Computed values

At the one-shot HSE06 on r²SCAN+rVV10 orbitals and geometries level, a free-standing (101) film of 5 cation layers cut from tetragonal (P42/nmc) Hf0.5Zr0.5O2 (indexed on a 3.6 × 3.6 × 5.2 Å cell, Hf and Zr in alternate planes, with 5 H2O taken up on each face per 45 Å² cell) (remark: not checked against measurements; some molecules are loosely bound and turn easily; sensitive to the arrangement of H; the k-mesh can miss a band edge) shows an electron affinity (from the bulk band edge, face with the higher vacuum level) of 0.93 eV and an electron affinity (from the bulk band edge, face with the lower vacuum level) of 0.04 eV.

According to HSE06 on r²SCAN+rVV10 geometries, an unsupported (001) nanosheet comprising 6 cationic layers of m-ZrO2 (P21/c) (each face with 2 O exchanged for NH per 27 Å²) (remark: not checked against measurements; sensitive to the arrangement of H; the k-mesh can miss a band edge) has an electron affinity (from the bulk band edge, mean of both faces) of 1.31 eV.

At the one-shot HSE06 on r²SCAN+rVV10 orbitals and geometries level, a vacuum-separated HfO2 (101) slab containing 4 cation planes and constructed from the non-centrosymmetric orthorhombic structure (space group Pca2_1) (spontaneous polarization along c, positive termination takes up 1 OH⁻ and negative termination 1 H⁺, both per 36 Å²) (remark: not checked against measurements; sensitive to the arrangement of H; the k-mesh can miss a band edge) shows an electron affinity (from the bulk band edge, polarization's positive face) of 1.05 eV and an electron affinity (from the bulk band edge, polarization's negative face) of 1.18 eV.

According to HSE06 on r²SCAN+rVV10 geometries, a free-standing brookite TiO2 nanosheet with (100) faces and 6 cation layers (indices for (a, b, c) = (9.2, 5.4, 5.1) Å, 1 H2O(ads) per 28 Å² on each side) (remark: not checked against measurements; sensitive to the arrangement of H; the k-mesh can miss a band edge) has an electron affinity (from the bulk band edge, mean of both faces) of 4.33 eV.